Computed values

CaY2Pt3 in P4/mmm | vdW-DF2 (remark: doubtful: it includes the strain energy of another functional's geometry) | formation energy from the elements: -1.3 eV/atom
Mg3Y3AgCuZn in #174 | r2SCAN | formation energy from the elements: -0.3 eV/atom